Simulation summary

Crystal & System & Method & Shortest Rh(adsorbate)–Rh(surface) bond length [Å] & Closest C(ads)–Rh(surf) contact [Å] & d_max(Rh-C) within the adsorbate [Å] & d_max(C-O) within the adsorbate [Å] & d_max(Rh-O) within the adsorbate [Å] & Longest C-C bond length in the adsorbate [Å] \\
\hline
Rh(hfac)(CO)2 adsorbed on Rh(211) precovered with 5.6 CO per nm² & 1.78 nm² cell, hfac: hexafluoroacetylacetonate & rev-vdW-DF2 & 2.64 & 1.91 & 2.10 & 1.33 & 2.20 & 1.54 \\